Simulation summary

NiPt, (001)-oriented slab, with a thickness of about 8 Å by DFT (LDA) => work function 5.74 eV
Mg2HfZn3, (101) film, about 12 Å thick ({310} on the underlying cubic axes), with In for the outermost Mg by DFT-r2SCAN => work function 4.38 eV
NbWS3Se in Pm, free-standing 2D crystal, number of layers: 1 by TM (remark: doubtful) => work function 5.61 eV
Ta2CN in Cmc21, (110) face, d_slab = 12.4 Å by DFT-PBEsol => work function 3.11 eV
Fe2Co3, (0001) film, about 8 Å thick ({111} on the underlying cubic axes), with Ni for the outermost Co by optB88-vdW => work function 4.12 eV
Zr4NbZn5 in P4/mmm, (110) surface, 4.8 Å film by r2SCAN+SOC => work function 4.37 eV
FePd3Cu in Cmcm, (001) face, d_slab = 7.7 Å by DFT-HSE06 => work function 4.68 eV
MgVGe in P4/nmm, (100) face, d_slab = 5.7 Å by AM05 => work function 3.78 eV
Hf3Zr3AuSb2 in P-62m, (10-10) face, d_slab = 13.3 Å by DFT-r2SCAN => work function 4.01 eV
TiPdNiGa in F-43m, (110) surface, 8.5 Å film by DFT-PBEsol => work function 4.34 eV
IrCu3 in P4/nmm, (100) face, d_slab = 5.4 Å by SG4 => work function 4.64 eV
TaNbCrRu in P4mm, (110) surface, 6.6 Å film by MS-PBEl => work function 4.38 eV
PdPt3Ge2 in Pmc21, (110) surface, 9.9 Å film by optB88-vdW => work function 4.94 eV
BaPdNiZn in R3m, (11-20) face, d_slab = 6.5 Å by DFT-r2SCAN => work function 3.10 eV
MgScIrNi in F-43m, (110) face, d_slab = 4.4 Å by DFT-PBEsol => work function 3.62 eV
TaRh2 in Cmmm, (010) face, d_slab = 17.9 Å by rev-vdW-DF2 => work function 4.99 eV
Ir2Si in Pnma, (001) face, d_slab = 7.6 Å by DFT-HSE06 => work function 5.10 eV
Rh4Pt5, (110)-oriented slab, film thickness ~12 Å, {100}-oriented with respect to the parent cubic axes by DFT-PBEsol => work function 5.56 eV
V10Mn in C2/m, (100) face, d_slab = 6.9 Å by r2SCAN+rVV10 => work function 3.96 eV
MgGa2 in P63/mmc, (0001) face, d_slab = 13.6 Å by r2SCAN+SOC => work function 4.67 eV
Sr2In2Al in C2/m, (100) face, d_slab = 10.4 Å by DFT-HSE06 => work function 3.06 eV
Sc6IrAg5 in Cmmm, (010) face, d_slab = 14.3 Å by DFT-HSE06 => work function 3.70 eV
Hf2ZrC2N in P-3m1, (10-10) face, d_slab = 11.3 Å by DFT-r2SCAN => work function 4.46 eV
Ta5Nb2Ni6, (10-11) film, about 8 Å thick (on the ordered crystal's own axes), with Ti for the outermost Nb by DFT-r2SCAN (remark: doubtful) => work function 4.27 eV
Ca2Au2Zn, (100) film, about 11 Å thick (on the ordered crystal's own axes), with Sr for the outermost Ca by DFT-r2SCAN => work function 2.55 eV
Ta3Al2 in P4/mbm, (100) face, d_slab = 10.4 Å by WC => work function 4.37 eV
Nb3As2P in Imm2, (010) face, d_slab = 15.2 Å by DFT-r2SCAN => work function 4.68 eV
Zr2TiTe6 in C2/m, free-standing 2D crystal, number of layers: 1 by DFT (LDA) => work function 5.10 eV
Pt2CuIn4 in R-3m, (11-20) face, d_slab = 4.3 Å by DFT-r2SCAN => work function 4.25 eV
Pd4Te in P-421c, (001) face, d_slab = 11.5 Å by rVV10 => work function 4.92 eV
Fe2CoNi4 in I4/mmm, (110) face, d_slab = 7.0 Å by DFT-PBEsol => work function 4.84 eV
Ba2RhNi in R3m, (11-20) face, d_slab = 8.5 Å by BEEF-vdW (remark: doubtful) => work function 2.66 eV